Computed values

crystal & space group & functional & result \\
\hline
C9H12N2O2S & P21, monoclinic & r2SCAN+rVV10 & shortest H–N bond length 1.02 Å; shortest C–H bond length 1.08 Å; C–C nearest-neighbor distance 1.39 Å; shortest O–S bond length 1.44 Å; shortest C–N bond length 1.47 Å \\
Cs2RbBi2 & C2/c, monoclinic & r2SCAN+rVV10 & Bi–Bi nearest-neighbor distance 2.96 Å; shortest Cs–Bi bond length 3.80 Å; shortest Cs–Rb bond length 4.00 Å \\
Rb3Na2CuF9 & P-3m1, trigonal & DFT-r2SCAN & shortest Cu–F bond length 1.88 Å; shortest Na–F bond length 2.22 Å; shortest Rb–F bond length 2.96 Å \\
Ba3In7Sn4 & C2/m, monoclinic & DFT-r2SCAN & shortest In–Sn bond length 2.99 Å; shortest Ba–In bond length 3.60 Å; shortest Ba–Sn bond length 3.67 Å \\
Ca4SiI4 & C2/m, monoclinic & r2SCAN+rVV10 & shortest Ca–Si bond length 2.84 Å; shortest Ca–I bond length 3.19 Å \\
YAu2InGa & P4/nmm & DFT-r2SCAN & shortest Au–Ga bond length 2.44 Å; shortest Au–In bond length 2.80 Å; shortest Y–Ga bond length 3.28 Å \\
Hf3Mn & Immm & DFT-r2SCAN & shortest Hf–Mn bond length 2.60 Å \\
TaPtCu & P-6m2 & DFT-r2SCAN & shortest Pt–Cu bond length 2.50 Å; Ta–Ta nearest-neighbor distance 2.72 Å \\
Rb3NpSn2Te6 & C2/m, monoclinic & r2SCAN+rVV10 & shortest Np–Te bond length 3.06 Å; shortest Sn–Te bond length 3.13 Å; shortest Rb–Te bond length 3.62 Å \\
Ba6Rh2PtAg & R3, rhombohedral & DFT-r2SCAN & shortest Ba–Rh bond length 3.00 Å; shortest Ba–Pt bond length 3.14 Å; shortest Ba–Ag bond length 3.35 Å \\
LiCuGa2Te4 & I-4, tetragonal & r2SCAN+rVV10 & shortest Cu–Te bond length 2.58 Å; shortest Ga–Te bond length 2.63 Å; shortest Li–Te bond length 2.68 Å \\
SrZrN2 & I-42d, tetragonal & DFT-r2SCAN & shortest Zr–N bond length 2.08 Å; shortest Sr–N bond length 2.59 Å \\
CoRu3 & P-6m2, hexagonal & DFT-r2SCAN & shortest Co–Ru bond length 2.57 Å; Ru–Ru nearest-neighbor distance 2.62 Å \\
BaPd6Ag6 & Immm, orthorhombic & DFT-r2SCAN & Pd–Pd nearest-neighbor distance 2.69 Å; Ag–Ag nearest-neighbor distance 2.72 Å; shortest Pd–Ag bond length 2.72 Å; shortest Ba–Ag bond length 3.29 Å \\
CaHCl2 & C2/m, monoclinic & r2SCAN+rVV10 & H–H nearest-neighbor distance 0.75 Å; shortest H–Cl bond length 2.68 Å; shortest Ca–Cl bond length 2.75 Å \\
Rb2ZnSnTe4 & I-42m, tetragonal & r2SCAN+rVV10 & shortest Zn–Te bond length 2.71 Å; shortest Sn–Te bond length 2.77 Å; Rb–Rb nearest-neighbor distance 3.58 Å \\
Ca3Mg2Sn4 & C2/m, monoclinic & DFT-r2SCAN & shortest Mg–Sn bond length 2.84 Å; shortest Ca–Sn bond length 3.17 Å \\
Sc4CuZnGa2 & R-3m, rhombohedral & DFT-r2SCAN & shortest Sc–Cu bond length 2.82 Å; shortest Sc–Ga bond length 2.84 Å; shortest Sc–Zn bond length 2.89 Å \\
Sc3Bi2Te & Fddd, orthorhombic & r2SCAN+rVV10 & shortest Sc–Bi bond length 2.96 Å; shortest Sc–Te bond length 2.98 Å \\
Y5PtZn4 & P4/mmm, tetragonal & DFT-r2SCAN & shortest Y–Pt bond length 3.02 Å; shortest Y–Zn bond length 3.05 Å \\
La2Pd4GaSn3 & P-4m2, tetragonal & DFT-r2SCAN & shortest Pd–Ga bond length 2.62 Å; shortest Pd–Sn bond length 2.62 Å; shortest La–Ga bond length 3.47 Å \\
Sc2InAlC & P4/mmm, tetragonal & DFT-r2SCAN & shortest Al–C bond length 2.00 Å; shortest Sc–C bond length 2.30 Å; shortest Sc–In bond length 3.05 Å \\
BaRh4Bi12 & Im-3, cubic & r2SCAN+rVV10 & shortest Rh–Bi bond length 2.73 Å; shortest Ba–Bi bond length 3.66 Å \\
C14H16CuF6N8O6S2 & P-1, triclinic & r2SCAN+rVV10 & shortest N–H bond length 1.02 Å; shortest C–H bond length 1.08 Å; shortest C–F bond length 1.34 Å; shortest C–N bond length 1.34 Å; shortest O–S bond length 1.45 Å; shortest Cu–N bond length 2.00 Å \\
Rb3LuP2S8 & P21, monoclinic & r2SCAN+rVV10 & shortest P–S bond length 2.01 Å; shortest Lu–S bond length 2.70 Å; shortest Rb–S bond length 3.25 Å \\
AcPaPt2Ge2 & P-3m1, trigonal & DFT-r2SCAN & shortest Pt–Ge bond length 2.54 Å; shortest Pa–Ge bond length 3.06 Å; shortest Ac–Pt bond length 3.37 Å \\
RbK2AlAs2 & Ibam, orthorhombic & r2SCAN+rVV10 & shortest Al–As bond length 2.54 Å; shortest K–As bond length 3.24 Å; Rb–Rb nearest-neighbor distance 3.32 Å \\
TiNb2Mo3 & Cmmm & DFT-r2SCAN & shortest Nb–Mo bond length 2.75 Å; shortest Ti–Mo bond length 2.77 Å \\
C12H8O4 & P-1 & r2SCAN+rVV10 & shortest H–O bond length 1.02 Å; shortest C–H bond length 1.08 Å; shortest C–O bond length 1.24 Å; C–C nearest-neighbor distance 1.37 Å \\
C8H6N2S3 & P21/c & r2SCAN+rVV10 & shortest H–N bond length 1.01 Å; shortest C–H bond length 1.08 Å; shortest C–N bond length 1.34 Å; C–C nearest-neighbor distance 1.36 Å; shortest C–S bond length 1.66 Å \\
Ba6Pt3Bi & P21/m, monoclinic & DFT-r2SCAN & shortest Ba–Pt bond length 3.08 Å; shortest Ba–Bi bond length 3.58 Å \\
Ca2MgNiGa6 & P-3m1, trigonal & DFT-r2SCAN & shortest Ni–Ga bond length 2.35 Å; shortest Mg–Ga bond length 2.85 Å; shortest Ca–Ga bond length 3.17 Å \\